Calculated properties

HISS run on baddeleyite (zirconia), Mo_Zr, net spin moment: 2 μB for charge 0, 3 μB for charge -1 (remark: such values missed their lab check) finished: vertical transition energy for radiative electron capture, initial charge state 0 = 0.30 eV, vertical absorption energy for exciting an electron from the defect at charge -1 to the conduction band = 3.17 eV
LAK on r2SCAN geometries run on amorphous InGaZnO4 of low density (5.24 g/cm³), O atom (bonded to 2 In and 2 Zn at 1.97 to 2.26 Å), defect-free, quenched sample 7 (remark: such values missed their lab check; a learned potential made the glass) finished: ¹⁷O C_Q = -1.65 MHz
r2SCAN+rVV10 on rescaled r2SCAN geometries run on Ni₃Si (trinickel silicide) (space group Pm-3m), B bound to the Ni vacancy, B coordinated by 8 Ni and 4 Si, vacancy formation energy included, B from B₂H₆ releasing H₂, removed Ni referenced to elemental Ni (remark: not checked against measurements) finished: solution energy E_sol excluding zero-point energy = 1.07 eV, ΔE_sol (with r2SCAN ZPE correction) = 0.67 eV
rev-vdW-DF2 run on surface reaction CH₃NCH₂* + O* ⟶ CH₃NCH* + OH* on the Cu(111) slab (remark: this method missed its lab check; a lower minimum lies just before the saddle) finished: barrier height from the separately adsorbed reactants = 0.76 eV
HSE06 ΔSCF on r2SCAN+rVV10 geometries run on HfO₂(-111) (monoclinic, clean surface), surface Hf atom (bonded to 6 O, and to N of the adsorbate; 1.1 Å below the adsorbate-free surface's top heavy atom) beside intact adsorbed NH3, areal coverage of 0.76 per square nanometer (remark: its lab check passed, but had no case like this; less sure for a transition metal in a compound) finished: Hf 4f7/2 binding energy shift relative to the substrate peak = 0.26 eV
PBE0-D3(BJ) on r2SCAN+rVV10 geometries run on low-density a-SiO₂, one NH3 molecule, at the bottleneck of one simulation cell, within a ring of 8 Si and 8 O, centered 2.74 Å from the nearest atom of the unperturbed glass, shortest contact H···O 2.21 Å (remark: not checked against measurements; the glass is a bond-switching model; the top is approximate, as no saddle converged) finished: permeation activation energy EP (maximum along the most favorable pathway through the glass, measured from the free gas) = -0.14 eV, bottleneck energy of the easiest diffusion path through the glass, relative to the most stable site = 0.55 eV
optB88-vdW//r2SCAN+rVV10 run on bare molybdenum(110), bis(ethylcyclopentadienyl)ruthenium adsorbed on a full inhibitor layer of trimethoxy(propyl)silane (bound by Si(nPr)(OMe)3 → SiC5H13O2* + CH2O* + ½ H2; 2.0 per nm²), A = 1.54 nm² per cell (remark: not checked against measurements) finished: energy of molecular adsorption, with negative values meaning bound = -0.98 eV
r2SCAN on HSE06 geometries run on diamond cubic silicon (space group Fd-3m), Al_Si–Crᵢ pair, charge +1, spin 2, about Cs symmetry, nucleus: Si with 4 Si at 2.33 to 2.41 Å and 1 Cr at 2.55 Å, 2.55 Å from the atom with the most spin (remark: the isotropic part lacks core polarization) finished: A_iso(²⁹Si) = 8.45 MHz, anisotropic ²⁹Si hyperfine constant b (A∥ = a + 2b) = 0.86 MHz
rev-vdW-DF2//r2SCAN+rVV10 run on amorphous Si₃N₄, surface groups: 4.3 NH₂/nm² + 4.3 NH/nm², RuO4 adsorbed on a full inhibitor layer of acetylacetone (enol) (bound by Hacac + NH2* → C5H7O2* + NH3; 3.4 per nm²), less one molecule per cell,, A = 1.16 nm² per cell (remark: not checked against measurements; one patch of a glass that a learned potential made; the slab has a lower form) finished: energy of molecular adsorption, with negative values meaning bound = -0.48 eV
PBEsol (partly with r2SCAN force constants) + T-matrix and Boltzmann transport run on zinc blende gallium arsenide, Mo_Ga, defect density 1e20 cm-3, +1 charge state, 2 unpaired spins, electron-phonon scattering not included (remark: the same calculation in r2SCAN missed its lab check on dopants that give free carriers; leaves out scattering by the defect's spin or reorientation; from a small supercell, whose images affect the defect strongly) finished: lattice thermal conductivity κL at 300 K in the mass-only approximation for defect scattering = 33.8 W/m·K
DFT-PBEsol run on Rh (rhodium) (space group Fm-3m), B-steps, running along a close-packed direction with triangular microfacets, on the (111) surface, unreconstructed monatomic step, vicinal (775) surface, terrace width 14.6 Å, averaged over Rh atoms with coordination number 9 (cutoff 3.20 Å) finished: displacement u⊥ from the bulk lattice site (normal to the vicinal plane, positive outwards) = -0.05 Å, mean bond-length relaxation (d − d_bulk)/d_bulk = -0.7 %, mean energy of the filled d states (EF set to zero) = -2.59 eV
r2SCAN+rVV10 run on bare Ru(0001), reaction SiH3* → SiH2* + H* (further dissociation; following SiH4 → SiH3* + H*; the grafted Si is bonded to three Ru of the surface), 1.01 nm² cell (remark: other bonds change too; the initial surface has a lower form) finished: zero-point vibrational contribution to the energy of reaction = -0.02 eV
optB88-vdW//rev-vdW-DF2 run on surface reaction SiH₂Cl_ads → SiH₂_ads + Cl_ads on single-crystal Ir(111) (remark: the same calculation in rev-vdW-DF2 missed its lab check; further bonds break past the saddle) finished: barrier height from the adsorbed reactant to the transition state = 0.40 eV
RPBE ΔSCF on r2SCAN+rVV10 geometries run on clean (110) surface of tungsten, C atom (in C10H10Hf; bonded to H, 2 C and Hf, and to W of the surface) of reacted HfCp2Me2 (split into C10H10Hf (on W) and 2 × CH3 (on W)), areal coverage of 0.88 per square nanometer (remark: not checked against measurements; other products may be lower) finished: core-level C 1s binding-energy shift (relative to C bonded to H, 2 C and Hf in gaseous HfCp2Me2, after adding the adsorbate-free surface's work function) = -0.67 eV